{"formula": "TiN on nitride planes Al·Al·Al·Al·Ga·Al·Al·Ga·Al·Ga on GaN at +0.3% strain, In in channel plane 4", "xc": "PBE", "remark": "planes in order from the GaN", "two-dimensional carrier density n2D [10¹²/cm²]": 12.2, "minimum rumpling of a nitride plane [Å]": 0.58, "depth of the 2DEG in the channel [Å]": 8.00, "energy spacing of the quantised sub-bands [eV]": 0.957}